First-principles data

Ba2GaSiP (space group P21/m) was studied in r2SCAN+rVV10, where its modulus of rigidity equals 16.6 GPa, its modulus of elasticity in tension equals 42.9 GPa, its Poisson's ratio equals 0.29, its density equals 4.23 g/cm^3, its bulk modulus equals 32.8 GPa and its A$_U$ equals 1.5.
NPtZr$_3$ (space group Cmcm, #63) was studied in r2SCAN, where its modulus of rigidity equals 85.6 GPa, its modulus of elasticity in tension equals 221 GPa, its Poisson's ratio equals 0.29, its density equals 9.36 g/cm^3, its bulk modulus equals 178 GPa and its A$_U$ equals 0.10.
Within r2SCAN, MnPt5Cu2 (space group I4/mmm) is found to have a modulus of rigidity of 82.5 GPa, a modulus of elasticity in tension of 220 GPa, a Poisson's ratio of 0.33, a density of 16.9 g/cm^3, a bulk modulus of 218 GPa and an A$_U$ of 0.54.
Within r2SCAN, CsNb$_2$NdO$_7$ (space group P4/mmm, #123) is found to have a modulus of rigidity of 46.9 GPa, a modulus of elasticity in tension of 118 GPa, a Poisson's ratio of 0.26, a density of 5.58 g/cm^3, a bulk modulus of 77.0 GPa and an A$_U$ of 2.0.
NbTiV$_4$ (space group F$\bar{4}$3m, #216) was studied in r2SCAN, where its modulus of rigidity equals 19.7 GPa, its modulus of elasticity in tension equals 56.8 GPa, its Poisson's ratio equals 0.44, its density equals 6.40 g/cm^3, its bulk modulus equals 168 GPa and its A$_U$ equals 0.11.
Within r2SCAN+U, Mn$_3$O$_8$Te (space group Cmc2$_1$, #36) is found to have a modulus of rigidity of 65.1 GPa, a modulus of elasticity in tension of 166 GPa, a Poisson's ratio of 0.27, a density of 5.05 g/cm^3, a bulk modulus of 121 GPa and an A$_U$ of 0.05.
Within r2SCAN+rVV10, Ba$_2$BiCa$_2$SbSe (space group I4mm, #107) is found to have a modulus of rigidity of 22.4 GPa, a modulus of elasticity in tension of 55.5 GPa, a Poisson's ratio of 0.24, a density of 4.88 g/cm^3, a bulk modulus of 35.4 GPa and an A$_U$ of 1.1.
Within r2SCAN, MnRh$_6$Sc$_5$ (space group Immm, #71) is found to have a modulus of rigidity of 67.0 GPa, a modulus of elasticity in tension of 175 GPa, a Poisson's ratio of 0.31, a density of 7.71 g/cm^3, a bulk modulus of 153 GPa and an A$_U$ of 0.02.
Within r2SCAN, Ni$_5$S$_4$ (space group I$\bar{4}$2m, #121) is found to have a modulus of rigidity of 44.5 GPa, a modulus of elasticity in tension of 119 GPa, a Poisson's ratio of 0.33, a density of 5.39 g/cm^3, a bulk modulus of 116 GPa and an A$_U$ of 0.08.
CaCu$_2$Zn$_4$ (space group I4/mmm, #139) was studied in r2SCAN, where its modulus of rigidity equals 43.3 GPa, its modulus of elasticity in tension equals 112 GPa, its Poisson's ratio equals 0.29, its density equals 6.69 g/cm^3, its bulk modulus equals 88.2 GPa and its A$_U$ equals 0.36.
Ag$_2$Au$_8$Mg (space group C2/m, #12) was studied in r2SCAN, where its modulus of rigidity equals 30.3 GPa, its modulus of elasticity in tension equals 84.5 GPa, its Poisson's ratio equals 0.40, its density equals 15.8 g/cm^3, its bulk modulus equals 134 GPa and its A$_U$ equals 0.73.
Within r2SCAN, MnRh6Sn (space group P4/mmm) is found to have a modulus of rigidity of 96.4 GPa, a modulus of elasticity in tension of 253 GPa, a Poisson's ratio of 0.31, a density of 11.4 g/cm^3, a bulk modulus of 223 GPa and an A$_U$ of 0.67.
Within r2SCAN, Nd2CuS2O14Te2 (space group P-1) is found to have a modulus of rigidity of 30.1 GPa, a modulus of elasticity in tension of 75.8 GPa, a Poisson's ratio of 0.26, a density of 5.01 g/cm^3, a bulk modulus of 49.6 GPa and an A$_U$ of 1.1.
Se$_4$TaTl$_3$ (space group I$\bar{4}$3m, #217) was studied in r2SCAN+rVV10, where its modulus of rigidity equals 7.7 GPa, its modulus of elasticity in tension equals 21.0 GPa, its Poisson's ratio equals 0.36, its density equals 7.55 g/cm^3, its bulk modulus equals 25.9 GPa and its A$_U$ equals 3.9.
Ga$_3$Mg$_6$Sr$_2$ (space group P$\bar{6}$2m, #189) was studied in r2SCAN, where its modulus of rigidity equals 19.3 GPa, its modulus of elasticity in tension equals 49.3 GPa, its Poisson's ratio equals 0.28, its density equals 3.10 g/cm^3, its bulk modulus equals 37.0 GPa and its A$_U$ equals 0.05.
Cu$_2$K$_2$Te$_5$ (space group Cmcm, #63) was studied in r2SCAN+rVV10, where its modulus of rigidity equals 16.9 GPa, its modulus of elasticity in tension equals 42.3 GPa, its Poisson's ratio equals 0.25, its density equals 5.37 g/cm^3, its bulk modulus equals 27.9 GPa and its A$_U$ equals 0.17.